crystal	case	theory	remark	classical capture barrier from the configuration-coordinate curves (electron capture at charge -1) [eV]	Marcus capture barrier (electron capture at charge -1) [eV]
cubic diamond (C)	F_C center, N↑ − N↓ equivalent to 2 μB at q = -1 and 1 μB at q = -2	r2SCAN	one charge would lose its carrier to a band; the carrier changes its orbital on the way; such barriers missed their lab check, and real ones can be far lower	0.26	0.26